Simulation summary

Q: What does r2SCAN give for VFeP (Pnma, orthorhombic)?
A: The root mean square displacement (RMSD) of P along the crystallographic a axis at 298 K is 0.057 Å, the RMS atomic displacement (P, b axis, 298 K) is 0.055 Å and the rms displacement of P along c at 298 K is 0.058 Å.

Q: What does r2SCAN give for MgO (Ibam, orthorhombic)?
A: The root mean square displacement (RMSD) of Mg along the crystallographic a axis at 298 K is 0.075 Å, the RMS atomic displacement (Mg, b axis, 298 K) is 0.070 Å, the rms displacement of Mg along c at 298 K is 0.064 Å, the root mean square displacement (RMSD) of O along the crystallographic a axis at 298 K is 0.077 Å, the RMS atomic displacement (O, b axis, 298 K) is 0.072 Å and the rms displacement of O along c at 298 K is 0.064 Å.

Q: What does r2SCAN give for ordered Rb0.5K0.5BH4 (R-3m, rhombohedral)?
A: The rms displacement of Rb along c at 298 K is 0.169 Å, the u_rms of Rb perpendicular to c at 298 K is 0.159 Å, the rms displacement of K along c at 298 K is 0.159 Å, the u_rms of K perpendicular to c at 298 K is 0.164 Å, the rms displacement of B along c at 298 K is 0.166 Å and the u_rms of B perpendicular to c at 298 K is 0.157 Å.

Q: What does r2SCAN+rVV10 give for K3Ba2US6 (C2/m)?
A: The root mean square displacement (RMSD) of U along the crystallographic a axis at 298 K is 0.083 Å, the RMS atomic displacement (U, b axis, 298 K) is 0.082 Å, the rms displacement of U along c at 298 K is 0.094 Å, the root mean square displacement (RMSD) of S along the crystallographic a axis at 298 K is 0.108 Å, the RMS atomic displacement (S, b axis, 298 K) is 0.108 Å and the rms displacement of S along c at 298 K is 0.112 Å.

Task: estimate the r2SCAN result for CsNa3P4O12·4H2O (Imm2, orthorhombic).
Answer: root mean square displacement (RMSD) of H along the crystallographic a axis at 298 K 0.185 Å, RMS atomic displacement (H, b axis, 298 K) 0.221 Å, rms displacement of H along c at 298 K 0.193 Å, root mean square displacement (RMSD) of P along the crystallographic a axis at 298 K 0.090 Å, RMS atomic displacement (P, b axis, 298 K) 0.102 Å and rms displacement of P along c at 298 K 0.119 Å

Q: What does r2SCAN+rVV10 give for CrSb2S6 (C2/m, monoclinic)?
A: The root mean square displacement (RMSD) of Cr along the crystallographic a axis at 298 K is 0.092 Å, the RMS atomic displacement (Cr, b axis, 298 K) is 0.076 Å, the rms displacement of Cr along c at 298 K is 0.091 Å, the root mean square displacement (RMSD) of Sb along the crystallographic a axis at 298 K is 0.103 Å, the RMS atomic displacement (Sb, b axis, 298 K) is 0.080 Å and the rms displacement of Sb along c at 298 K is 0.105 Å.

Task: estimate the r2SCAN result for RbHoO2 (R-3m).
Answer: rms displacement of Rb along c at 298 K 0.100 Å, u_rms of Rb perpendicular to c at 298 K 0.106 Å, rms displacement of Ho along c at 298 K 0.074 Å, u_rms of Ho perpendicular to c at 298 K 0.061 Å, rms displacement of O along c at 298 K 0.083 Å and u_rms of O perpendicular to c at 298 K 0.078 Å

Q: What does r2SCAN give for BaYAgO3 (P2_1/m, monoclinic)?
A: The root mean square displacement (RMSD) of Ag along the crystallographic a axis at 298 K is 0.131 Å, the RMS atomic displacement (Ag, b axis, 298 K) is 0.137 Å, the rms displacement of Ag along c at 298 K is 0.093 Å, the root mean square displacement (RMSD) of Ba along the crystallographic a axis at 298 K is 0.110 Å, the RMS atomic displacement (Ba, b axis, 298 K) is 0.091 Å and the rms displacement of Ba along c at 298 K is 0.152 Å.

Task: estimate the r2SCAN+rVV10 result for ordered Cs0.125Rb0.5K0.375I (R-3m, rhombohedral).
Answer: rms displacement of I along c at 298 K 0.192 Å and u_rms of I perpendicular to c at 298 K 0.193 Å

Q: What does r2SCAN give for karrooite (MgTi2O5)?
A: The root mean square displacement (RMSD) of O along the crystallographic a axis at 298 K is 0.088 Å, the RMS atomic displacement (O, b axis, 298 K) is 0.073 Å and the rms displacement of O along c at 298 K is 0.073 Å.

Q: What does r2SCAN+rVV10 give for Li2TeO3 (C2/c, monoclinic)?
A: The root mean square displacement (RMSD) of O along the crystallographic a axis at 298 K is 0.107 Å, the RMS atomic displacement (O, b axis, 298 K) is 0.095 Å and the rms displacement of O along c at 298 K is 0.129 Å.

Task: estimate the r2SCAN result for CuMnVS4 (Imma, orthorhombic).
Answer: root mean square displacement (RMSD) of Cu along the crystallographic a axis at 298 K 0.094 Å, RMS atomic displacement (Cu, b axis, 298 K) 0.094 Å, rms displacement of Cu along c at 298 K 0.093 Å, root mean square displacement (RMSD) of Mn along the crystallographic a axis at 298 K 0.082 Å, RMS atomic displacement (Mn, b axis, 298 K) 0.079 Å and rms displacement of Mn along c at 298 K 0.080 Å

Task: estimate the r2SCAN result for Ba5Rh2O9 (P321).
Answer: rms displacement of Ba along c at 298 K 0.092 Å, u_rms of Ba perpendicular to c at 298 K 0.096 Å, rms displacement of Rh along c at 298 K 0.062 Å, u_rms of Rh perpendicular to c at 298 K 0.071 Å, rms displacement of O along c at 298 K 0.092 Å and u_rms of O perpendicular to c at 298 K 0.099 Å

Task: estimate the r2SCAN result for ordered Ga0.25Al0.75N (Pm, monoclinic).
Answer: root mean square displacement (RMSD) of N along the crystallographic a axis at 298 K 0.060 Å, RMS atomic displacement (N, b axis, 298 K) 0.059 Å and rms displacement of N along c at 298 K 0.058 Å

Task: estimate the r2SCAN+U+rVV10 result for MnPO3F·2H2O (P-1).
Answer: root mean square displacement (RMSD) of Mn along the crystallographic a axis at 298 K 0.095 Å, RMS atomic displacement (Mn, b axis, 298 K) 0.100 Å, rms displacement of Mn along c at 298 K 0.112 Å, root mean square displacement (RMSD) of H along the crystallographic a axis at 298 K 0.194 Å, RMS atomic displacement (H, b axis, 298 K) 0.172 Å and rms displacement of H along c at 298 K 0.222 Å

Task: estimate the r2SCAN+rVV10 result for PtAsS4 (C2/m, monoclinic).
Answer: root mean square displacement (RMSD) of Pt along the crystallographic a axis at 298 K 0.092 Å, RMS atomic displacement (Pt, b axis, 298 K) 0.064 Å, rms displacement of Pt along c at 298 K 0.066 Å, root mean square displacement (RMSD) of As along the crystallographic a axis at 298 K 0.117 Å, RMS atomic displacement (As, b axis, 298 K) 0.078 Å and rms displacement of As along c at 298 K 0.079 Å

Task: estimate the r2SCAN+rVV10 result for Ag3TaTe2Se2 (Cmm2, orthorhombic).
Answer: root mean square displacement (RMSD) of Ag along the crystallographic a axis at 298 K 0.172 Å, RMS atomic displacement (Ag, b axis, 298 K) 0.175 Å, rms displacement of Ag along c at 298 K 0.178 Å, root mean square displacement (RMSD) of Ta along the crystallographic a axis at 298 K 0.111 Å, RMS atomic displacement (Ta, b axis, 298 K) 0.112 Å and rms displacement of Ta along c at 298 K 0.116 Å

Task: estimate the r2SCAN result for LiYSe2 (R-3m).
Answer: rms displacement of Li along c at 298 K 0.187 Å, u_rms of Li perpendicular to c at 298 K 0.211 Å, rms displacement of Y along c at 298 K 0.109 Å, u_rms of Y perpendicular to c at 298 K 0.086 Å, rms displacement of Se along c at 298 K 0.096 Å and u_rms of Se perpendicular to c at 298 K 0.094 Å

Task: estimate the r2SCAN+U result for CoSnO3 (R3c, rhombohedral).
Answer: rms displacement of Co along c at 298 K 0.077 Å, u_rms of Co perpendicular to c at 298 K 0.065 Å, rms displacement of Sn along c at 298 K 0.057 Å, u_rms of Sn perpendicular to c at 298 K 0.054 Å, rms displacement of O along c at 298 K 0.079 Å and u_rms of O perpendicular to c at 298 K 0.070 Å

Q: What does r2SCAN+rVV10 give for sanguite (KCuCl3)?
A: The root mean square displacement (RMSD) of Cl along the crystallographic a axis at 298 K is 0.171 Å, the RMS atomic displacement (Cl, b axis, 298 K) is 0.154 Å and the rms displacement of Cl along c at 298 K is 0.139 Å.

Task: estimate the r2SCAN result for KH3F4 (R-3c, rhombohedral).
Answer: rms displacement of K along c at 298 K 0.182 Å, u_rms of K perpendicular to c at 298 K 0.154 Å, rms displacement of H along c at 298 K 0.223 Å, u_rms of H perpendicular to c at 298 K 0.186 Å, rms displacement of F along c at 298 K 0.250 Å and u_rms of F perpendicular to c at 298 K 0.165 Å

Task: estimate the r2SCAN+U result for NiSO4 (Cmcm).
Answer: root mean square displacement (RMSD) of O along the crystallographic a axis at 298 K 0.082 Å, RMS atomic displacement (O, b axis, 298 K) 0.083 Å and rms displacement of O along c at 298 K 0.083 Å

Q: What does r2SCAN give for SrTa2O6 (P4/mmm)?
A: The rms displacement of Sr along c at 298 K is 0.077 Å, the u_rms of Sr perpendicular to c at 298 K is 0.078 Å, the rms displacement of Ta along c at 298 K is 0.060 Å, the u_rms of Ta perpendicular to c at 298 K is 0.056 Å, the rms displacement of O along c at 298 K is 0.092 Å and the u_rms of O perpendicular to c at 298 K is 0.091 Å.

Task: estimate the r2SCAN+rVV10 result for Al2Se3 (P3m1).
Answer: rms displacement of Al along c at 298 K 0.118 Å, u_rms of Al perpendicular to c at 298 K 0.097 Å, rms displacement of Se along c at 298 K 0.105 Å and u_rms of Se perpendicular to c at 298 K 0.093 Å